Simulation summary

CCSD(T)//ωB97X-D3(BJ) predicts that gaseous InMe2(vinyl) (name: dimethyl(vinyl)indium) (remark: not checked against measurements) has an ionisation energy (vertical) of 9.14 eV, an adiabatic ionization potential of 8.18 eV, an adiabatic electron affinity of 0.37 eV and a vertical detachment energy (VDE) of the anion of 1.08 eV. PBE0-D3(BJ)//ωB97X-D3(BJ) predicts that gaseous Sn(O2CH)2 (name: bis(formato)tin) (remark: not checked against measurements) has an ionisation energy (vertical) of 9.57 eV, an adiabatic ionization potential of 9.18 eV, an EA_ad (rearranged anion structure) of 1.06 eV and a vertical photodetachment energy of the anion in its rearranged form of 1.98 eV. CCSD(T)//ωB97X-D3(BJ) predicts that gaseous BF2(NH2) (name: aminodifluoroborane) has an ionisation energy (vertical) of 11.56 eV. PBE0-D3(BJ)//ωB97X-D3(BJ) predicts that gaseous Co(NH2)2 (name: diamidocobalt) (remark: not checked against measurements) has an ionisation energy (vertical) of 8.10 eV, an adiabatic ionization potential of 7.91 eV, an adiabatic electron affinity of 0.83 eV and a vertical detachment energy (VDE) of the anion of 1.02 eV. r2SCAN-D4//ωB97X-D3(BJ) predicts that gaseous Fe(CO)3(NCMe) (name: (acetonitrile)tricarbonyliron) (remark: not checked against measurements) has an ionisation energy (vertical) of 7.33 eV, an EA_vert of 0.75 eV, an adiabatic electron affinity of 1.33 eV and a vertical detachment energy (VDE) of the anion of 1.55 eV. ωB97M-V//ωB97X-D3(BJ) gives gaseous LaCl3(NH3) (name: amminetrichlorolanthanum) (remark: not checked against measurements) an ionisation energy (vertical) of 10.83 eV, an adiabatic ionization potential of 9.77 eV, an EA_vert of 0.24 eV, an adiabatic electron affinity of 0.63 eV and a vertical detachment energy (VDE) of the anion of 1.11 eV. ωB97M-V//ωB97X-D3(BJ) gives gaseous OsBr (name: osmium monobromide) (remark: not checked against measurements; includes a large, rough spin-orbit shift) an ionisation energy (vertical) of 8.47 eV, an adiabatic ionization potential of 8.47 eV, an EA_vert of 1.55 eV and an adiabatic electron affinity of 1.78 eV. ωB97M-V//ωB97X-D3(BJ) predicts that gaseous Ir(C5Me5)(C2H4)2 (name: bis(ethylene)(pentamethylcyclopentadienyl)iridium) (remark: not checked against measurements) has an ionisation energy (vertical) of 6.98 eV and an adiabatic ionization potential of 6.46 eV. PBE0-D3(BJ)//ωB97X-D3(BJ) predicts that gaseous BHF (name: fluorohydridoboron) (remark: not checked against measurements) has an ionisation energy (vertical) of 9.37 eV, an EA_vert of -0.11 eV, an adiabatic electron affinity of 0.18 eV and a vertical detachment energy (VDE) of the anion of 0.49 eV. PBE0-D3(BJ)//ωB97X-D3(BJ) predicts that gaseous Hf(vinyl)Cl3 (name: trichloro(vinyl)hafnium) (remark: not checked against measurements) has an ionisation energy (vertical) of 10.35 eV, an adiabatic ionization potential of 9.33 eV, an EA_vert of 0.68 eV, an adiabatic electron affinity of 0.90 eV and a vertical detachment energy (VDE) of the anion of 1.78 eV. PBE0-D3(BJ)//ωB97X-D3(BJ) predicts that gaseous RhCp(CO)(PH3) (name: carbonyl(cyclopentadienyl)(phosphine)rhodium) (remark: not checked against measurements) has an ionisation energy (vertical) of 6.94 eV, an adiabatic ionization potential of 6.68 eV, an adiabatic electron affinity of 0.26 eV and a vertical detachment energy (VDE) of the anion of 1.01 eV. B2GP-PLYP-D3(BJ)//ωB97X-D3(BJ) gives gaseous InMe(AsH3) (name: (arsine)(methyl)indium) (remark: not checked against measurements) an ionisation energy (vertical) of 7.15 eV, an adiabatic ionization potential of 6.86 eV and an EA_vert of 0.03 eV. PBE0-D3(BJ)//ωB97X-D3(BJ) predicts that gaseous SnBr3 (name: tin tribromide) (remark: not checked against measurements) has an ionisation energy (vertical) of 9.02 eV, an adiabatic ionization potential of 8.26 eV, an EA_vert of 3.22 eV, an adiabatic electron affinity of 3.91 eV and a vertical detachment energy (VDE) of the anion of 4.26 eV. r2SCAN-D4//ωB97X-D3(BJ) gives gaseous imidazole (remark: this method's mean absolute error is over its lab check's limit) an ionisation energy (vertical) of 8.90 eV. ωB97M-V//ωB97X-D3(BJ) predicts that gaseous Ta(SiH3)Cl4 (name: tetrachloro(silyl)tantalum) (remark: not checked against measurements) has an ionisation energy (vertical) of 9.61 eV, an IE_ad (rearranged cation structure) of 7.87 eV, an EA_vert of 2.05 eV, an adiabatic electron affinity of 2.50 eV and a vertical detachment energy (VDE) of the anion of 2.93 eV. r2SCAN-D4//ωB97X-D3(BJ) predicts that gaseous AlClI (name: chloroiodoaluminium) (remark: not checked against measurements) has an ionisation energy (vertical) of 8.42 eV, an EA_vert of 1.67 eV, an adiabatic electron affinity of 2.27 eV and a vertical detachment energy (VDE) of the anion of 2.70 eV. B2GP-PLYP-D3(BJ)//ωB97X-D3(BJ) gives gaseous FeCp (name: (cyclopentadienyl)iron) (remark: a ground state's spin is unsure) an ionisation energy (vertical) of 6.83 eV. r2SCAN-D4//ωB97X-D3(BJ) predicts that gaseous RhO (name: rhodium monoxide) (remark: not checked against measurements) has an ionisation energy (vertical) of 8.86 eV, an adiabatic ionization potential of 8.84 eV, an EA_vert of 1.53 eV, an adiabatic electron affinity of 1.53 eV and a vertical detachment energy (VDE) of the anion of 1.53 eV. r2SCAN-D4//ωB97X-D3(BJ) gives gaseous As(SH) (name: (sulfanyl)arsenic) (remark: not checked against measurements) an ionisation energy (vertical) of 8.32 eV, an adiabatic ionization potential of 8.24 eV, an EA_vert of 1.22 eV, an adiabatic electron affinity of 1.29 eV and a vertical detachment energy (VDE) of the anion of 1.31 eV. B2GP-PLYP-D3(BJ)//ωB97X-D3(BJ) predicts that gaseous NiF(acac) (name: (acetylacetonato)fluoronickel) (remark: not checked against measurements) has an ionisation energy (vertical) of 9.31 eV, an adiabatic electron affinity of 1.79 eV and a vertical detachment energy (VDE) of the anion of 2.11 eV. B2GP-PLYP-D3(BJ)//ωB97X-D3(BJ) gives gaseous ScCl2(OiPr) (name: dichloro(isopropoxo)scandium) (remark: not checked against measurements) an ionisation energy (vertical) of 10.68 eV, an adiabatic ionization potential of 9.81 eV, an EA_vert of 0.89 eV, an adiabatic electron affinity of 1.12 eV and a vertical detachment energy (VDE) of the anion of 1.36 eV. r2SCAN-D4//ωB97X-D3(BJ) gives gaseous SiH3(OCH2CF3) (name: (2,2,2-trifluoroethoxy)silane) (remark: not checked against measurements) an ionisation energy (vertical) of 10.57 eV and an adiabatic IE to a weakly bound cationic complex of fragments of 10.24 eV. ωB97M-V//ωB97X-D3(BJ) gives gaseous SeH(NMe2) (name: (dimethylamido)hydridoselenium) (remark: not checked against measurements) an ionisation energy (vertical) of 8.96 eV, an adiabatic ionization potential of 7.71 eV, an AEA to a weakly bound anionic complex of fragments of 0.46 eV and a VDE of the anion (dissociated into weakly bound fragments) of 2.47 eV. r2SCAN-D4//ωB97X-D3(BJ) gives gaseous TaO(OH)3 (name: trihydroxooxotantalum) (remark: not checked against measurements; an electronic state is unsure) an ionisation energy (vertical) of 11.05 eV. r2SCAN-D4//ωB97X-D3(BJ) predicts that gaseous CH3 (name: methyl radical) (remark: not checked against measurements) has an ionisation energy (vertical) of 10.12 eV and a vertical detachment energy (VDE) of the anion of 0.21 eV. B2GP-PLYP-D3(BJ)//ωB97X-D3(BJ) predicts that gaseous ZnCl(OMe) (name: chloro(methoxo)zinc) (remark: not checked against measurements) has an ionisation energy (vertical) of 10.23 eV, an adiabatic ionization potential of 9.85 eV, an adiabatic electron affinity of 0.75 eV and a vertical detachment energy (VDE) of the anion of 2.09 eV. ωB97M-V//ωB97X-D3(BJ) predicts that gaseous Hf(SH)4 (name: tetrakis(sulfanyl)hafnium) (remark: not checked against measurements) has an ionisation energy (vertical) of 9.96 eV, an adiabatic ionization potential of 9.22 eV, an EA_vert of 0.73 eV, an adiabatic electron affinity of 1.24 eV and a vertical detachment energy (VDE) of the anion of 1.65 eV. ωB97M-V//ωB97X-D3(BJ) gives gaseous CrO3 (name: chromium trioxide) (remark: not checked against measurements; unsure, as CCSD(T) disagrees; the double hybrid and the other functionals disagree; spin-contaminated) an ionisation energy (vertical) of 12.03 eV. r2SCAN-D4//ωB97X-D3(BJ) predicts that gaseous Fe(CO)3(PH3) (name: tricarbonyl(phosphine)iron) (remark: not checked against measurements; a ground state's spin is unsure) has an ionisation energy (vertical) of 7.78 eV, an adiabatic ionization potential of 7.08 eV and an EA_vert of 1.23 eV. CCSD(T)//ωB97X-D3(BJ) predicts that gaseous NF2Cl (name: chlorodifluoroamine) has an ionisation energy (vertical) of 12.16 eV. r2SCAN-D4//ωB97X-D3(BJ) gives gaseous TeH(OSiMe3) (name: hydrido(trimethylsiloxo)tellurium) (remark: not checked against measurements) an ionisation energy (vertical) of 8.17 eV, an adiabatic ionization potential of 7.83 eV, an adiabatic electron affinity of 1.22 eV and a vertical detachment energy (VDE) of the anion of 2.36 eV. CCSD(T)//ωB97X-D3(BJ) gives gaseous LuI3 (name: lutetium triiodide) (remark: not checked against measurements) an ionisation energy (vertical) of 9.61 eV, an adiabatic ionization potential of 9.22 eV and an adiabatic electron affinity of 1.76 eV.